First-principles data

zinc-blende silicon carbide, chlorine incorporated on the carbon sublattice (Cl_C), charge +1, no free-carrier scattering, 1e20 defects/cm³
functional: r²SCAN + T-matrix and Boltzmann transport
remark: this method missed its lab check on dopants that give free carriers; the defect's scattering is probably a little low
mode-averaged phonon-defect scattering rate at ν = 2 THz: 0.27 ns⁻¹
mode-averaged phonon-defect scattering rate at ν = 3 THz: 2.0 ns⁻¹
mode-averaged phonon-defect scattering rate at ν = 4 THz: 13 ns⁻¹
mode-averaged phonon-defect scattering rate at ν = 6 THz: 310 ns⁻¹
mode-averaged phonon-defect scattering rate at ν = 8 THz: 130 ns⁻¹
mode-averaged phonon-defect scattering rate at ν = 12 THz: 110 ns⁻¹

AlMe2Cl adsorbed on bare Si(111), with adatoms and rest atoms (2×2), coverage 0.65 per nm², intact
functional: r²SCAN+rVV10
remark: partly dissociated, with a bond stretched by over 18%; at best metastable, as a reacted form is lower in r2SCAN+rVV10
surface deformation energy: 0.35 eV
adsorbate strain energy (distortion/interaction analysis): 1.69 eV
adsorbate-slab interaction energy, excluding deformation energies: -3.57 eV
nonlocal dispersion component of E_ads: -0.29 eV

Rh2Ga9 (No. 14), r2SCAN structure, axes b < a < c
functional: r²SCAN + Boltzmann transport with a constant mean free path
remark: this method missed its lab check
Hall carrier concentration n_H at 295 K (from the magnitude of the mean R_H): 4.10 ×10²² cm⁻³
Hall mobility per nm of mean free path at 295 K: 0.571 cm²/(V s)

dissociation of adsorbed CH3CH2CH2CH3 into adsorbed CH3CH2CH2CH2 and H on the Al/Sc-terminated Al3Sc(111) surface
functional: rev-vdW-DF2
C-H bond length in the transition state (breaking bond): 1.63 Å
magnitude of the imaginary vibrational wavenumber at the saddle point, slab kept rigid: 1042 cm^-1
net Bader charge of the adsorbate at the transition state: -0.87 e
ΔZPE‡ (forward): -0.20 eV